First-principles data

At the r2SCAN meta-GGA level, a Zn₆RhMn(112) slab (No. 123) shows a surface energy σ of 1.1 J/m^2.